r²SCAN run on Ru2Ir2Si3P (P21/c) finished: volume per atom = 14 Å3/atom
r²SCAN run on KBaZrNbO₆ (F4̄3m) finished: net magnetic moment μ = 0.0 Bohr magnetons per atom
r²SCAN run on CaZr₄Al₂C₃ (P3̄m1) finished: bulk modulus K = 117 GPa
r²SCAN run on (110)-oriented Ti₉Ir₇N₂ surface (Pm3̄m) finished: specific surface energy = 2.4 J m⁻²
r²SCAN run on (101̄0)-oriented AlNb₂N₃ surface (P6₃/mmc) finished: electron work function = 3.7 eV
r²SCAN+rVV10 run on Zn3Se2S (Imm2), (132) surface finished: specific surface energy = 0.6 J m⁻²
r²SCAN run on Gd₃HfO₅N (Cmc2₁) finished: net magnetic moment μ = 0.0 Bohr magnetons per atom
r²SCAN run on sodium lanthanum titanate (NaLaTi₂O₆) (Cmmm) finished: net magnetic moment μ = 0.0 Bohr magnetons per atom
r²SCAN run on Ti₄VC₅ (I4/m) finished: net magnetic moment μ = 0.0 Bohr magnetons per atom
r²SCAN run on BaPdAl (P213) finished: volume per atom = 28 Å3/atom
r²SCAN run on PrNiSn₃ (Cmmm) finished: bulk modulus K = 80 GPa
r²SCAN run on Y₅Ni₃ (Cmcm) finished: bulk modulus K = 52 GPa
DFT-LDA run on Nb₃IrB₄ (Pmmm) finished: formation energy per atom = -0.7 eV/atom
HSE run on Cs₂MgSiS₄ (C2) finished: strongest IR peak position in HSE06 = 382 1/cm, integrated molar absorption coefficient of the strongest IR line at the HSE06 level = 791 km/mol per formula unit, total IR intensity per unit volume (HSE06) = 7.87 km/mol per Å³, HSE06 IR intensity ratio I_max/ΣI = 39 %, highest Γ-point phonon frequency without LO–TO splitting (HSE06) = 538 1/cm
HSE run on NiCu6Ge (P4/mmm) finished: theoretical density = 8.78 g/cm³, formation energy ΔE_cp relative to the most competing phases = 113 meV per atom
r²SCAN run on Sc₄Pb₃ (I4̄3d) finished: theoretical density = 7.66 g/cm³, formation energy ΔE_cp relative to the most competing phases = -2 meV per atom, cohesive energy = 4.09 eV/atom, DOS at E_F = 0.18 per eV per atom